Computed values

[GW (G₀W₀@r²SCAN)] ScAg₂NaCl₆ (R3): calculated E_g (direct) = 5.219 eV
[r²SCANh] ordered In₀.₆Ga₀.₄As (Imm2): calculated E_g (direct) = 0.731 eV
[DFT (r2SCAN)] Hf2SnTiO8 (Cmm2): calculated E_g (direct) = 2.834 eV
[M06] BiSbTe3 (Pmn21): calculated E_g (direct) = 1.662 eV